First-principles data

crystal	system	method	remark	Ru-F distance at the transition state (a bond that the reaction forms) [Å]	Al-F distance at the transition state (a bond that the reaction breaks) [Å]	Ru-F distance at the transition state (a bond that the reaction breaks) [Å]	lower bound on the transition state's imaginary frequency [cm-1]
RuAl(110) with 9.0 F per nm² on its terrace	etch step *RuF4 + *F → RuF5(g) (the Ru is an adatom, and takes F from the terrace), A = 1.00 nm² per surface cell	r²SCAN+rVV10	other bonds change too; r2SCAN+rVV10's magnetism here may be an artefact	2.40	1.73	3.81	91